When an O atom (bonded to 2 In and 2 Ga; to 2 In and 1 Ga without the defect; 2.80 Å from the defect) at interstitial H (charge -1; as H on metal; nearest metals Zn at 1.8 Å, In at 1.9 Å, Zn at 2.7 Å, Ga at 2.7 Å and In at 2.8 Å) in low-density a-InGaZnO4 (ρ = 5.24 g/cm³) is calculated with LAK on r2SCAN geometries (remark: such values missed their lab check; a learned potential made the glass; usually not the lowest form at this charge; includes a lasting rearrangement of the glass), the C_Q(¹⁷O) is 4.66 MHz.